Simulation summary

Q: What does DFT-r2SCAN give for a calcium-for-barium substitution (CaBa) in Ba2IrO4 in I4/mmm (substituted fraction x = 1/10)?
A: The lattice parameter a is 3.993 Å, the lattice parameter c is 13.26 Å, the ⟨d_NN⟩ (dopant site, 9-fold coordination) is 2.648 Å and the relative change in volume per atom is -1.552 %.

Q: What does MGGAC give for the (100) surface of Sc3SnO in P4/mbm (6.2 Å film)?
A: The E_vac − E_F is 2.71 eV.

Q: What does PBEsol+DMFT give for L21 Co2FeSi?
A: The maximum long-time d-shell magnetic moment in the paramagnetic phase is 2.485 μ_B and the largest instantaneous d-shell magnetic moment is 2.698 μ_B.

Task: estimate the DFT-r2SCAN result for hafnium indium carbide in R3m.
Answer: density of electronic states g(E) within roughly 0.4 eV on either side of the Fermi level 0.271 states/eV per atom

Q: What does DFT-r2SCAN give for AlPtTa in F-43m?
A: The lattice parameter a is 6.035 Å, the mass density is 12.18 g cm⁻³, the mean nearest-neighbour (NN) spacing is 2.613 Å and the shortest nearest-neighbor distance is 2.613 Å.

Q: What does SCAN+rVV10 give for a film with its surfaces parallel to the (001) planes of Bi2Pd5Sr (thickness ≈ 12 Å, indices referred to the ordered cell, Pb substituted for the outermost Bi)?
A: The E_vac − E_F is 4.21 eV.

Q: What does DFT-HSE06 give for AlAs2BaO8 in P-3m1?
A: The density of electronic states g(E) within roughly 0.4 eV on either side of the Fermi level is 0.478 states/eV per atom.

Q: What does TPSSh give for Se substituting for Te in NaAu3TiTe4 in P-43m (12.5% Se)?
A: The calculated widest gap in the density of states around E_F is 1.161 eV and the calculated HOMO-LUMO energy gap ΔE_HL is 1.161 eV.

Q: What does DFT-r2SCAN give for Ag2AuS2 (101) in I4/mmm (7.2 Å thick layer)?
A: The mean nearest-neighbour (NN) spacing is 2.385 Å, the distance between the top and bottom atomic planes of the slab is 5.550 Å and the shortest nearest-neighbor distance is 2.278 Å.

Task: estimate the r²SCAN+D3(BJ) result for Al4GaN2P3 in I-4m2.
Answer: heat of formation -0.78 eV/atom

Q: What does PET-OMat-S (machine-learned potential) give for InRu2Y3 in P4/mmm?
A: The lowest optical phonon frequency at Γ (imaginary shown as negative) is 61.63 cm-1.

Task: estimate the optB88-vdW result for neutral zinc on the silver site (ZnAg) (site 2 of 4) in Ag9AlZn2 in P4/mmm (vs. pure elements, 24 atoms/cell) (remark: doubtful: it includes the strain energy of another functional's geometry).
Answer: E_form 0.05 eV